First-principles data

CaO4Cl2, free-standing 2D crystal by DFT (r2SCAN) → lattice constant a 5.720 Å, height between the outermost atoms 4.218 Å
CoPtNiSi3 (R3m) by DFT (r2SCAN) → lattice constant a 3.719 Å, lattice constant c 20.25 Å